{"formula": "Nb4AsP3", "sg": "Cm", "xc": "PBE", "density of states within about 0.4 eV of the Fermi level [states/eV per atom]": 0.287}
{"formula": "Mn3Sn", "sg": "P63/mmc", "experimental value": "band gap 0 eV (a metal, no gap)", "xc": "PBE", "computed band gap [eV]": 0.00}
{"formula": "BaSrPt2Al2", "sg": "Pmm2", "case": "(1+1) SL", "xc": "PBEsol", "density [g/cm³]": 7.259, "mean distance to the nearest neighbour [Å]": 2.783, "lattice constant a [Å]": 4.273, "lattice constant b [Å]": 4.828, "lattice constant c [Å]": 7.418, "mean distance from Ba to its 12 nearest neighbours [Å]": 3.463}
{"formula": "AgAuCu2Sn2", "sg": "P4/mmm", "case": "(2+2) SL", "xc": "LDA", "density of states within about 0.4 eV of the Fermi level [states/eV per atom]": 0.338}